Calculated properties

With hybrid DFT (HSE06), we obtain for tetragonal La4PS7 [No. 115] a mean atomic volume of 22 Å³/atom.
With vdW-DF3-opt1, we obtain for W2AlC [P63/mmc] a mean atomic volume of 13 Å³/atom.
Calculations on La2AsPO8 [I-4] (-1% uniaxial strain along [100]) with DFT (r2SCAN) yield a mean atomic volume of 13 Å³/atom.
Calculations on orthorhombic La4PtO8 [No. 65] (at 1.5 GPa) with r2SCAN+D3(BJ)-ATM yield a mean atomic volume of 14 Å³/atom.
With DFT-PBEsol, we obtain for monoclinic Rh2Co8Ni [No. 12] a mean atomic volume of 11 Å³/atom.
Calculations on trigonal Rb3BiAs6Se12 [No. 147] with PET-OMat-S (machine-learned potential) yield a mean atomic volume of 33 Å³/atom.
With DFT (r2SCAN), we obtain for rhombohedral Ti5C3P2 [No. 166] a mean atomic volume of 12 Å³/atom.
With DFT (r2SCAN), we obtain for tetragonal Ni5Ag4 [No. 139] a mean atomic volume of 14 Å³/atom.
Calculations on triclinic AgBiS [No. 1] (at 4 GPa) with r2SCANh yield a mean atomic volume of 24 Å³/atom.
Calculations on cubic PtBr2 [No. 205] with hybrid DFT (HSE06) yield a mean atomic volume of 22 Å³/atom.
Calculations on monoclinic GeCl3F3Si [No. 12] (at 3 GPa) with r2SCAN+D3(BJ) yield a mean atomic volume of 19 Å³/atom.
With DFT (r2SCAN), we obtain for cubic MnRhCoGe [No. 216] (+2% uniaxial strain along [111]) a mean atomic volume of 13 Å³/atom.